DD-PBE0 on HSE06 geometries gives the Ta_Hf-Y_Hf associate in ordered Hf0.5Zr0.5O2 [Pc, no. 7] (polar orthorhombic phase, Hf and Zr in alternate (001) planes, charge +1, spin 1/2, about C1 symmetry, nucleus: Zr with 7 O at 2.04 to 2.26 Å, 3.13 Å from the atom with the most spin) (remark: a lower, rearranged state exists; the isotropic part is numerically unsure by about 3 MHz; the isotropic part lacks core polarization) an isotropic ⁹¹Zr hyperfine coupling a of 4.41 MHz.
r2SCAN on HSE06 geometries gives the Ta_Hf-Zr_Hf associate in monoclinic hafnium dioxide [P2_1/c, no. 14] (charge 0, spin 1/2, about C1 symmetry, nucleus: Zr with 7 O at 2.04 to 2.28 Å, part of the defect, 3.4 Å from the atom with the most spin) (remark: hardly checked against measurements for such a metal; the isotropic part is numerically unsure by about 3 MHz; the isotropic part lacks core polarization; in a test radical the isotropic part was over 25% off the all-electron value) an isotropic ⁹¹Zr hyperfine coupling a of 6.57 MHz.
HSE06 gives an Os_Zr center in monoclinic zirconium oxide (charge 0, spin 1, about C1 symmetry, nucleus: Zr with 7 O at 2.04 to 2.31 Å, 3.41 Å from the atom with the most spin) (remark: hardly checked against measurements for such a metal; the isotropic part is numerically unsure by about 3 MHz; the isotropic part lacks core polarization) an isotropic ⁹¹Zr hyperfine coupling a of -6.32 MHz.